According to HSE06 at r²SCAN's lattice, O-site N (NO) in cubic yttria (defect charge +4, C1 point symmetry) has a mean distance from N to 2 O neighbours (for the defect's N) of 1.350 Å.

At the RPBE at r²SCAN's lattice level, a Ga–N defect pair (GaSn–NO) in rutile tin dioxide (defect charge +4, C1 point symmetry) shows a mean distance from N to 2 O neighbours (for the defect's N) of 1.277 Å.

At the r2SCAN meta-GGA level, a Ca–N defect pair (CaHf–NO) in monoclinic hafnia (charge state +3, 3-fold coordinated O site, C1 symmetry) (remark: the structure may be metastable in r2SCAN) shows a mean distance from N to 2 O neighbours (for the defect's N, 96-site cell, one k-point) of 1.404 Å and a net spin moment of 0 μB.

According to PBEsol at r²SCAN's lattice, a N–vacancy defect pair (NO–VSc) in bixbyite scandia (defect charge +1, C1 point symmetry) has a mean distance from N to 2 O neighbours (for the defect's N) of 1.364 Å.